Simulation summary

Task: estimate the LDA on r²SCAN+rVV10 geometries result for a vacuum-separated ZrO2 (001) slab containing 6 cation planes and constructed from the non-centrosymmetric orthorhombic structure (space group Pca2_1) (c as the polar axis, (1×2) cell, adsorbates: 2 OH⁻ (positive face) and 2 H⁺ (negative face), defects per 53 Å² cell: 2 Lu_Zr and 1 V_O, dopant site: outermost cation layer at the negative polar face) (remark: the same calculation in r2SCAN+rVV10 missed its lab check; the doped film is only metastable with the dopants in the middle; includes a rearrangement of a face with the dopants in the middle).
Answer: ΔE_seg(Lu) relative to the middle of the film, < 0 if favorable -0.149 eV per Lu